First-principles data

α-cristobalite SiO2(101) with 4.9 single silanols per nm², loss peak (mostly the Si-O stretch of O bonded to Hf and Si) in the infrared difference spectrum (after less before, reacting groups only, field normal to the surface, 20 cm-1 line width) of the step O-Hf(NEtMe)(OH)2* + H2O → O-Hf(OH)3* + HNEtMe (earlier: Hf(NEtMe)4 binds at O-H and loses NEtMe as HNEtMe, then H2O replaces the grafted group's NEtMe with OH, releasing HNEtMe (twice)), 1.6 nm² cell by r2SCAN+rVV10 (remark: such values missed their lab check in r2SCAN+rVV10; the product may have lower forms) => harmonic frequency 1063 cm⁻¹